Simulation summary

1. (10-11) grain boundary in ruthenium with carbon occupying interstitial position 1: r2SCAN (CP2K, on a learned potential's structure) area-specific resistance 0.6277 fΩ m²
2. In for Ge in plane 1 (site 3, with 2 Ge and 2 Si as neighbours) at a contact of amorphous Ti0.50(Si,Ge)0.50 on Si0.5Ge0.5, sample 7: HSE06+SOC segregation energy E_seg from the bulk -1.24 eV, electron SBH shift 0.383 eV
3. B for Si in the film (site 2, with 4 Ti and 4 Si as neighbours) at a contact of amorphous Ti0.50Si0.50 on Si, sample 3: a tunnelling model on HSE06+SOC log10 of the specific contact resistance in Ω cm² -7.95
4. F hopping along Ge(for Si³⁺)-O-Si³⁺ at a Si(110)/SiO2 interface, model D (across 13: Si-O-Si 137°) with charge -1: HSE06 formation energy E_f with respect to the atom in crystalline silicon and a host of the same charge -1.93 eV, Em 1.80 eV
5. W Σ5(310) GB with interstitial Cl (site 1) and S substituting for W at the large-volume site in the 2× supercell: LDA (CP2K, on a learned potential's structure) area-specific resistance 1.769 fΩ m²
6. Σ = 11 (332) boundary in rhodium: PET-MAD (a learned potential, grain ang: 18, relaxed ang: 14) EGB 1.08 J m⁻², GB excess volume 0.228 Å
7. O2 on Ru(0001) precovered with 3/4 ML O under +2% strain: r2SCAN (our DFT code) O2 dissociation barrier height 0.026 eV, O2 dissociative chemisorption energy -3.92 eV, work function of the surface without the incoming O2 6.36 eV
8. gallium substituted for silicon at site 3 (next to 1 Ge and 3 Si) in atomic plane 5 of wide sample 3 of an amorphous Ti0.50(Si,Ge)0.50 contact on Si0.5Ge0.5: PET-MAD (a learned potential, unrelaxed) segregation energy E_seg from the bulk 0.0926 eV
9. oxygen adsorbed on Pb(111) strained by +2%: PET-MAD (a learned potential) E_ads(O) at 1/4 ML -2.42 eV, differential Ead of O (θ from 1/4 to 1/2 ML) -2.53 eV, O adsorption energy (θ = 1/2 → 1 ML) -2.70 eV, frequency of the oxygen vibration normal to the surface at 1/4 ML coverage 266 cm-1
10. P-on-Si defect in atomic layer 5 (site 1, next to 4 Si atoms) of the Si/amorphous Ti0.33Si0.67 junction, sample 1: r2SCAN (VASP, relaxed, k points: 6) segregation energy E_seg from the bulk -0.38 eV, electron SBH shift -0.915 eV, ΔV on dopant incorporation -2.07 Å3
11. P for Ge in plane 4 (site 4, with 1 Ge and 3 Si as neighbours) at a contact of amorphous Ti0.33(Si,Ge)0.67 on Si0.5Ge0.5, sample 2: HSE06+SOC segregation energy E_seg from the bulk -0.663 eV, electron SBH shift -0.964 eV
12. As-for-Si substitution in layer 4 of a-Ti0.50(Si,Ge)0.50/Si0.5Ge0.5 interface sample 2 (site 1, NN: 1 Ge + 3 Si): r2SCAN ΔV on dopant incorporation 4.74 Å3, energy change remaining after removal of the dopant 0.00038 eV, absolute residual volume change after dopant removal 0.18 Å3
13. O hopping along Si¹⁺-BH(for O)-Ge(for Si⁴⁺) at a Si(110)/SiO2 interface, model D (across 27: Si-O-Si 158°): PET-MAD (a learned potential) defect formation energy E_form, taking the atom in crystalline silicon as the reference -0.81 eV, final-state energy relative to the initial state of the hop 0.448 eV
14. C_Si at the a-Ti0.50Si0.50/Si interface (wide sample 1, layer 1, site 1, nearest neighbors: 2 Ti, 3 Si): a tunnelling model on r2SCAN (VASP, unrelaxed) log10 of the specific contact resistance in Ω cm² -9.33
15. Σ = 7 (0001) twist boundary in ruthenium with O occupying interstice 1: PET-MAD (a learned potential) average segregation energy per defect -1.13 eV, EGB 0.684 J m⁻², GB excess volume 0.214 Å
16. As-on-Si defect in atomic layer 3 (site 1, next to 4 Si atoms) of the Si/amorphous Ti0.33Si0.67 junction, sample 4: HSE06+SOC segregation energy E_seg from the bulk -0.767 eV, electron SBH shift -0.806 eV
17. Se for Si in the film (site 14, with 5 Ti and 3 Si as neighbours) at a contact of amorphous Ti0.50Si0.50 on Si, wide sample 5: r2SCAN ΔV on dopant incorporation 4.81 Å3, energy change remaining after removal of the dopant 0.00048 eV, absolute residual volume change after dopant removal 0.25 Å3
18. oxygen on Tc_ML/Au(111): the mean of r2SCAN and BEEF-vdW (remark: may be unconverged) work function shift at 1/4 ML coverage -0.28 eV
19. Σ = 9 (114) CSL boundary in cobalt (second configuration) doped interstitially with F at both site 1 and site 3: PET-OMATPES (a learned potential, grain ang: 16, relaxed ang: 12) average segregation energy per defect -2.12 eV, EGB -1.41 J m⁻², GB excess volume 0.911 Å
20. (10-11) grain boundary in ruthenium with sulfur occupying interstitial position 1: r2SCAN (our DFT code, relaxing) average segregation energy per defect -1.08 eV, EGB -0.715 J m⁻², GB excess volume 1.03 Å, area-specific resistance 0.6919 fΩ m²
21. oxygen on Pd(111) at -3% strain: r2SCAN (VASP, free layers: 2, k points: 12, layers: 4) E_ads(O) at 1/4 ML -1.33 eV, work function shift at 1/4 ML coverage 0.50 eV
22. O/Ta(110) adsorption system: PET-MAD (a learned potential) E_ads(O) at 1/4 ML -6.37 eV, differential Ead of O (θ from 1/4 to 1/2 ML) -5.85 eV, O adsorption energy (θ = 1/2 → 1 ML) -4.99 eV, frequency of the oxygen vibration normal to the surface at 1/4 ML coverage 521 cm-1
23. a Σ11(113) grain boundary in Cu: LDA (SIESTA, unrelaxed, minimal basis) area-specific resistance 0.04782 fΩ m²
24. Σ3 (110) twist boundary in molybdenum with interstitial carbon at position 1 and interstitial sulfur at position 2: PET-MAD (a learned potential) average segregation energy per defect -0.735 eV, GB excess volume 0.795 Å
25. Σ19(331) grain boundary in Ir (structure 2) with Si at interstitial site 1: PET-MAD (a learned potential) average segregation energy per defect -1.01 eV, EGB 0.49 J m⁻², GB excess volume 0.920 Å
26. a Σ3(111) grain boundary in Cu with C in hole 2 and its roomy atom taken out and its tight atom taken out, in a 3-fold cell: PET-MAD (a learned potential) average segregation energy per defect -0.201 eV, EGB 1.73 J m⁻², GB excess volume 1.15 Å
27. substitutional Sb at Ge site 4 (4 Ge nearest neighbors) in layer 2 of the a-Ti0.50(Si,Ge)0.50/Si0.5Ge0.5 interface (sample 15): HSE06+SOC segregation energy E_seg from the bulk -1.10 eV, electron SBH shift -0.572 eV
28. boron dopant replacing silicon at site 1 of plane 1, next to 1 Ti, 1 Ge and 3 Si atoms, at the interface between Si0.5Ge0.5 and amorphous Ti0.50(Si,Ge)0.50 (sample 18): a tunnelling model on HSE06+SOC log10 of the specific contact resistance in Ω cm² -9.00
29. Si hopping along Si⁴⁺-O-Si⁴⁺ in amorphous SiO2, model G (across 21: Si-O-Si 130°) at +3.0% strain: PET-MAD (a learned potential) final-state energy relative to the initial state of the hop -0.551 eV, Em 1.19 eV
30. Os/Ag/Nb(110) surface (one Os layer) with adsorbed oxygen: PET-MAD (a learned potential) E_ads(O) at 1/4 ML -6.72 eV, differential Ead of O (θ from 1/4 to 1/2 ML) -3.31 eV, O adsorption energy (θ = 1/2 → 1 ML) -3.04 eV, frequency of the oxygen vibration normal to the surface at 1/4 ML coverage 324 cm-1
31. Pd hopping along Si⁴⁺-O-Si⁴⁺ in amorphous SiO2, model D (across 6: Si-O-Si 116°): HSE06 defect formation energy E_form, taking the atom in crystalline silicon as the reference 2.01 eV, Em 0.469 eV
32. a (10-12) grain boundary in Ru with C in hole 2 and S for its tight atom: PET-MAD (a learned potential) average segregation energy per defect -0.664 eV, EGB -0.5 J m⁻², GB excess volume 0.960 Å